## heavily vanadium-doped β-Ga2O3 (C2/m) with dopants occupying 4.17% of the gallium sites (1.6×10²¹ atoms/cm³), neutral dopants periodically arranged on Cs sites with 6-fold oxygen coordination, undoped lattice constants from r2SCAN, SOC omitted
r2SCAN results
remark: not checked against measurements
mean energy of the lowest majority-spin V d level in the conduction band (above the valence band edge): 3.46 eV
bottom of the lowest majority-spin V d level in the conduction band (above the valence band edge): 3.43 eV
top of the lowest majority-spin V d level in the conduction band (above the valence band edge): 3.48 eV
filling of the lowest majority-spin V d level in the conduction band: 0.0 %
share on V of the lowest majority-spin V d level in the conduction band: 86 %